CaGe3S4 (Pm)
functional: rVV10
shortest Ge–neighbor distance in the first coordination shell: 2.511 Å
longest center-to-vertex distance in the Ge coordination polyhedron: 3.135 Å